DFT results

When the band of the C-C stretch of CH3 bonded to C (mixed with the rock of CH3 bonded to C; the lower in wavenumber of 2 such; 4 modes per cell) at the reacting site after the step O-H* + Hf(NEt2)4 → O-Hf(NEt2)3* + HNEt2 on α-cristobalite SiO2(101) slab bearing 4.9 single silanols (≡Si-OH) per square nanometer of surface (computational cell 1.6 nm² in area) is calculated with rev-vdW-DF2 (remark: such values missed their lab check in r2SCAN+rVV10; the product may have lower forms), the harmonic freq. (intensity-weighted avg.) is 891 cm^-1.